DFT results

crystal; system; theory; remark; result
process ZrOI(g) + e⁻ → ZrO(g) + I⁺(g) + 2e⁻; -; PBE0-D3(BJ)//ωB97X-D3(BJ); "not checked against measurements; includes a large, rough spin-orbit shift; a ground state's spin is unsure"; thermochemical threshold Eth(0 K) 13.87 eV
breakdown of Al(CH2CHCH2)Cl2 already adsorbed on Al/Ni-terminated NiAl(110) into AlCl2* and CH2CHCH2*; -; harmonic transition-state theory on r2SCAN+rVV10//rev-vdW-DF2; the same calculation in rev-vdW-DF2 missed its lab check on barriers; "lg(k_fwd/s⁻¹) at 200 °C 10.1; lg(k_fwd/s⁻¹) at 300 °C 10.5; lg(k_fwd/s⁻¹) at 400 °C 10.8; common logarithm of the rate constant of the back reaction in s⁻¹ per site, at 300 °C and unit coverages 10.4; log10 of the reactive sticking coefficient at 300 °C 0.0"
(100) facet of LiF; reaction Li* + F* + SiI4(g) → Li vacancy + LiI(g) + SiFI3(g) at a top Li atom (originally bonded to 5 F), periodic surface cell, 1.18 nm² in area; HSE06-D3(BJ)//r2SCAN+rVV10; r2SCAN+rVV10 missed its lab check on which materials etch; net reaction energy per atom removed 3.27 eV
[ZrF(H2O)7]³⁺(aq); snub disphenoid, spin singlet; B3LYP-D4/C-PCM with no outer waters; -; highest normal-mode frequency (harmonic) 3813 cm^-1
Rh ad-cluster of 6 atoms on Cu(111); lowest-energy 2D structure, lying flat; r2SCAN+rVV10; -; "smallest Rh-Rh separation within the cluster 2.42 Å; nearest-neighbour distance to surface Cu 2.48 Å; Bader net charge on the supported cluster (positive = electron-deficient) -0.68 e; sum of the Hirshfeld spin moments of the cluster atoms 3.8 Bohr magnetons; cluster adhesion energy referenced to the unrelaxed gas-phase cluster in its supported shape (positive means bound) 13.01 eV"
amorphous Si3N4 with 4.3 NH2 and 4.3 NH per 100 Å² of surface; "bis(ethylcyclopentadienyl)ruthenium adsorbed on a full inhibitor layer of pivalic acid (bound by tBuCOOH + NH2* → C5H9O2* + NH3; 3.4 per nm²), 1.16 nm² of surface per supercell"; transition-state theory on optB88-vdW//r2SCAN+rVV10; "not checked against measurements; one patch of a glass that a learned potential made; the slab has a lower form; with estimated vibrations"; "log10 of the first-order rate constant for molecular desorption in s⁻¹ at 150 °C 9.5; log10 of the first-order rate constant for molecular desorption in s⁻¹ at 250 °C 11.2; log10 of the first-order rate constant for molecular desorption in s⁻¹ at 350 °C 12.3"
wz-CoO(0001) with 5.7 bridging OH nm⁻², as a model of the native oxide on cobalt; "reaction Ru(EtCp)2 → C14H17Ru* + H* (by C-H scission, and then H2O leaves to the gas, taking the surface's OH with it; Ru(EtCp)2 = bis(ethylcyclopentadienyl)ruthenium), 1.40 nm² of surface per supercell"; rev-vdW-DF2//r2SCAN+rVV10; "not checked against measurements; other bonds change too; this method nearly closes the oxide's gap"; "E(adsorbed products) − E(separated reactants) -0.70 eV; ΔE, separated reactants → separated products 0.42 eV; desorption energy of the gaseous by-product 1.13 eV"
monoclinic HfO2; Ag_Hf defect, spin-polarized, total moment 1 μB at charge state -2 and 0 μB at charge state -3; r²SCAN; such barriers missed their lab check, and real ones can be far lower; "electron capture barrier Eb (classical, CCD, initial charge state q = -2) 0.33 eV; activation barrier for capture of an electron at charge -2, Marcus model 0.33 eV"
free-standing rutile (P42/mnm) SnO2(110) slab with 4 cation layers; zero adsorbate coverage; one-shot HSE06 on r2SCAN+rVV10 orbitals and geometries; not checked against measurements; "γ_surf (mean of both faces) 1.22 J m⁻²; relative energy E_rel (bulk P42/mnm rutile = 0) 407.6 meV per cation"
Ta/N co-doped CaTiO3 perovskite (1 Ta replacing Ti and 1 N replacing O per 8 f.u.); relaxed to zero stress, lowest-energy configuration sampled, SG P1; r2SCAN+rVV10; not checked against measurements; "maximum displacement of oxygen atoms from their ideal sites 0.52 Å; maximum displacement of nitrogen atoms from their ideal sites 0.45 Å"
adsorbed CO on Rh(111) with preadsorbed Cl at 3.0 atoms/nm²; slab area 1.01 × 10⁻¹⁴ cm² per cell; r2SCAN+rVV10//rev-vdW-DF2; "the same calculation in rev-vdW-DF2 missed its lab check on clean surfaces; the slab's lower magnetic state isn't used"; "Ead (negative = bound) -2.27 eV; coverage-induced change in adsorption energy from the clean surface (positive if weaker) 0.03 eV"
silicon-doped In2O3 (Ia-3) containing 9.5×10²⁰ cm⁻³ of substitutional Si_In (3.12% of that sublattice); periodic supercell, dopant charge state q = 0, site next to 6 O, undoped r2SCAN cell parameters, site point group -3, SOC not included; HSE06 on r2SCAN geometries; "not checked against measurements; another form is close in energy, and other methods may prefer it"; M_rms·V_cell for dopant scattering of electrons (q = 0.62 Å⁻¹, states 1.21 eV from Ec) 14 eV Å³
crystalline InGaZnO4 (R3m) at a substitutional Sc doping level of 3.1×10²¹/cm³ (Ga-site fraction 25%); gallium and zinc occupying different crystal layers, neutral dopant superlattice, r2SCAN cell parameters of the undoped host, SOC excluded; LAK on r2SCAN geometries; not checked against measurements; number of free charge carriers in the host bands per impurity atom 0.00
Sn (single atom) / free-standing 1L h-BN with tetravacancy (1 B + 3 adjacent atoms missing); in its adsorbed configuration; r2SCAN+rVV10; this method missed its lab check; magnitude of z relative to the sheet midplane 1.78 Å
non-crystalline SiO2 having 1.4 free OH groups per nm² of surface; one impact of a neutral 5 eV H atom, normally incident, aimed 0.34 Å from O at depth 0.6 Å and 1.46 Å from Si at depth 1.2 Å, substrate temperature 0 K, depths relative to the highest substrate atom, negative above it; r2SCAN molecular dynamics; "one trajectory, not a mean; a learned potential made the glass"; "rise in potential energy 12.4 fs into the simulation 0.38 eV; rise in potential energy 14.7 fs into the simulation 0.28 eV; rise in potential energy 17 fs into the simulation 0.41 eV; rise in potential energy 19.3 fs into the simulation 0.50 eV; rise in potential energy 60.6 fs into the simulation 0.60 eV"
gas-phase dissociative ionization e⁻ + ScCl2(NEtMe) → ScCl(NEtMe) + Cl⁺ + 2 e⁻; -; ωB97M-V//ωB97X-D3(BJ); not checked against measurements; thermochemical threshold Eth(0 K) 18.30 eV